## CaLaCuGa, (110) film, about 10 Å thick, with Sr for the outermost Ca
HISS results
density of states within about 0.2 eV of the Fermi level: 0.361 states/eV per atom

## Mo2WTa, (010)-oriented slab, ca. 9 Å thick, in the ordered crystal's own setting, outermost Mo sites occupied by Ru
DFT-HSE06 results
density of states within about 0.2 eV of the Fermi level: 0.711 states/eV per atom

## Pd6Ba2GeAs [R-3m], (11-20) surface plane, 6.7 Å thick
DFT-PBEsol results
density of states within about 0.2 eV of the Fermi level: 0.487 states/eV per atom

## GaZnRu2Sc4 [R-3m], (11-20) surface plane, 6.9 Å thick
DFT-r2SCAN results
density of states within about 0.2 eV of the Fermi level: 0.703 states/eV per atom

## AlNbC [P4/nmm], (110) surface plane, 11.1 Å thick
BLYP results
density of states within about 0.2 eV of the Fermi level: 0.477 states/eV per atom

## SnNi2La2 [P4/mbm]
DFT-HSE06 results
density of states within about 0.2 eV of the Fermi level: 0.496 states/eV per atom

## PtCaAs [P-6m2], (11-20) surface plane, 8.4 Å thick
r2SCAN+SOC results
density of states within about 0.2 eV of the Fermi level: 0.494 states/eV per atom

## Sn2Ir, (311)-oriented slab, approx. thickness 8 Å, Ge instead of the outermost Sn
DFT-r2SCAN results
density of states within about 0.2 eV of the Fermi level: 0.584 states/eV per atom